## Zn2TaN3 (Cmc21)
DFT-r2SCAN results
Ta NQCC (absolute value): 524 MHz
highest nuclear quadrupole resonance frequency of tantalum: 103 MHz

## monoclinic FeK<sub>2</sub>O<sub>12</sub>Pu<sub>3</sub> (#12)
DFT-r2SCAN results
modulus of the Fe atomic spin moment with SO coupling: 3.69 μB
total spin mag. moment incl. SO coupling: 9.70 μB per formula unit

## tetragonal B<sub>2</sub>Mo<sub>2</sub>Ti (#127)
DFT-r2SCAN results
remark: metallic, and in good metals electrons carry most of the heat
B/G ratio: 1.37
longitudinal speed of sound: 8.45 km s⁻¹
S-wave velocity V<sub>S</sub>: 5.14 km s⁻¹
average speed of sound: 5.68 km s⁻¹
Debye temperature θ<sub>D</sub>: 755 K
theoretical minimum κ<sub>L</sub>: 2.1 W m⁻¹ K⁻¹

## orthorhombic Li<sub>2</sub>NpO<sub>4</sub> (#74)
r2SCAN shifted to the HSE06 gap results
real part of the refractive index for E ∥ a at 589 nm: 1.81
b-axis refractive index at 589 nm: 2.13
real part of the refractive index for E ∥ c at 589 nm: 2.08

## CdGe3Br8 (R-3m)
DFT-HSE06 results
calculated minimum direct energy gap: 3.30 eV
calculated E<sub>g</sub> (with SOC): 3.20 eV

## tetragonal CoIrV<sub>2</sub> (#123)
DFT-r2SCAN results
real part of the dielectric constant at a wavelength of 633 nm: -0.09
imaginary permittivity ε″ at 633 nm: 46

## monoclinic Ce<sub>2</sub>N<sub>4</sub>TaU (#10)
DFT-HSE06 results
calculated VBM–CBM gap: 0.00 eV

## SrAu5Ge2 (Immm)
DFT-r2SCAN results
Au 5d orbital occupancy per atom: 9.7
gold 5d band centre (filled states only, Fermi level at zero): -4.64 eV
Ge 4s orbital occupancy per atom: 1.6
germanium 4s band centre (filled states only, Fermi level at zero): -8.89 eV
Ge 4p orbital occupancy per atom: 3.2
germanium 4p band centre (filled states only, Fermi level at zero): -3.62 eV

## trigonal Br<sub>6</sub>MnNaNp (#163)
r2SCAN+U results
average QTAIM charge of Na: 0.89 e
average QTAIM charge of Mn: 1.37 e
average QTAIM charge of Np: 2.01 e
average QTAIM charge of Br: -0.71 e

## triclinic La<sub>4</sub>O<sub>12</sub>Ti<sub>3</sub> (#2)
DFT-r2SCAN results
effective hole mass along a direction 11 degrees from the crystallographic b axis: 3.7 m₀
hole effective mass at 17° from the normal to the ab plane: 12 m₀

## CsMgRhF6 (Imma)
DFT-r2SCAN results
electron effective mass along the a axis: 1.0 m₀
m<sub>e</sub>* along c: 30 m₀
m<sub>e</sub>*[010]: 31 m₀

## half-Heusler MgNiSb
DFT-r2SCAN results
interband ε<sub>2</sub> averaged over 800–2500 nm: 4.2

## Cs5AgSb2 (R-3m), 121Sb Mössbauer spectrum
r2SCAN+rVV10 results
isomer shift at Sb nuclei (InSb standard): 0.87 mm/s
Sb Mössbauer quadrupole coupling constant e²qQ: -3.49 mm/s
principal component of the electric field gradient at the antimony site: 7.95 ×10²¹ V/m²
EFG asymmetry parameter η at the Sb site: 0.00

## TaIrAu (Imm2)
DFT-r2SCAN results
stiffness coefficient c<sub>11</sub>: 326 GPa
stiffness coefficient c<sub>12</sub>: 249 GPa
stiffness coefficient c<sub>13</sub>: 141 GPa
stiffness coefficient c<sub>22</sub>: 377 GPa
stiffness coefficient c<sub>23</sub>: 205 GPa
stiffness coefficient c<sub>33</sub>: 371 GPa

## monoclinic AcCsGeO<sub>4</sub> (#11)
DFT-r2SCAN results
principal component of the electric field gradient at the germanium site: -4.72 ×10²¹ V/m²
EFG asymmetry parameter η at the Ge site: 0.18
Ge NQCC (absolute value): 22.3 MHz
highest nuclear quadrupole resonance frequency of germanium: 3.72 MHz

## trigonal PbRb<sub>2</sub>Sb<sub>2</sub>Sn (#156)
r2SCAN+rVV10 results
ΔE(VB1–VB2): 0.35 eV